Compound & Symmetry & Method & Result \\
\hline
AuPtZr₂ & P2₁/m & r2SCAN & EFG Vzz (Pt) 24.6 ×10²¹ V/m²; ηQ(Pt) 0.32; EFG Vzz (Au) 27.7 ×10²¹ V/m²; ηQ(Au) 0.36; unsigned quadrupole coupling constant (QCC) of Au 366 MHz; highest ν_NQR(Au) 187 MHz \\
AuPdSe₄ & P2/m & r2SCAN & EFG Vzz (Au) 26.9 ×10²¹ V/m²; ηQ(Au) 0.35; unsigned quadrupole coupling constant (QCC) of Au 355 MHz; highest ν_NQR(Au) 181 MHz \\
Ir₂EuLaB₂N₂ & P4mm & r2SCAN & EFG Vzz (Ir) 43.0 ×10²¹ V/m²; ηQ(Ir) 0.00 \\
UY₃Tl₃Se₈ & R-3m & r2SCAN+rVV10 & EFG Vzz (Tl) -6.15 ×10²¹ V/m²; ηQ(Tl) 0.11; EFG Vzz (Y) 1.19 ×10²¹ V/m²; ηQ(Y) 0.25 \\
Pt₂NiW & Pmmm & r2SCAN & EFG Vzz (Pt) 5.24 ×10²¹ V/m²; ηQ(Pt) 0.82 \\
Ga₃IrBa₂ & P6₃/mmc & r2SCAN & EFG Vzz (Ir) -15.2 ×10²¹ V/m²; ηQ(Ir) 0.00 \\
Li6AgU2N6 & P-31c & r2SCAN & EFG Vzz (N) 1.80 ×10²¹ V/m²; ηQ(N) 0.80; unsigned quadrupole coupling constant (QCC) of N 0.887 MHz; highest ν_NQR(N) 0.843 MHz \\
PtSbTe4 & P2/m & r2SCAN+rVV10 & EFG Vzz (Pt) -4.89 ×10²¹ V/m²; ηQ(Pt) 0.78 \\